DFT results

LaF3 in P63/mmc, #194 (+1% uniaxial strain along [0001]) was studied in MACE-MPA-0 (machine-learned potential), where its elastic strain energy equals 0.909 meV per atom and its uniaxial tensile stress (negative in compression) equals 2.045 GPa.

RhSn2 in I4/mcm, #140 (+1% biaxial strain in the (110) plane) was studied in MACE-MPA-0 (machine-learned potential), where its elastic strain energy equals 2.535 meV per atom and its average in-plane stress (σxx + σyy)/2 (tensile > 0) equals 1.970 GPa.

Sn8GePb7 in P-4 (-0.8% biaxial strain in the (110) plane) was studied in PET-MAD-S 1.6 (machine-learned potential), where its elastic strain energy equals 1.016 meV per atom and its average in-plane stress (σxx + σyy)/2 (tensile > 0) equals -0.547 GPa.

NiRh7Pd2 in C2 (-0.8% biaxial strain in the (001) plane) was studied in PET-OMat-S (machine-learned potential), where its elastic strain energy equals 2.555 meV per atom and its average in-plane stress (σxx + σyy)/2 (tensile > 0) equals -3.731 GPa.

Within GFN1-xTB (tight binding), Ti2CN in C2/m, #12 (-3% uniaxial strain along [100]) is found to have an elastic strain energy of 8.680 meV per atom and a uniaxial tensile stress (negative in compression) of -10.11 GPa.

Within PBEsol, K2SnSeTe in P21/m, #11 (+2.25% uniaxial strain along [010], other dimensions held) is found to have an elastic strain energy of 1.963 meV per atom and a uniaxial tensile stress (negative in compression) of 0.816 GPa.

Within BLYP, wurtzite InSb in P63mc, #186 (+3.38% shear strain between [11-20] and [0001]) is found to have an elastic strain energy of 1.964 meV per atom and a τ of 0.475 GPa.

Within r2SCAN, LiZn2GaS4 in I-42m, #121 (-2.4% biaxial strain in the (100) plane, other dimensions held) is found to have an elastic strain energy of 10.85 meV per atom and an average in-plane stress (σxx + σyy)/2 (tensile > 0) of -3.684 GPa.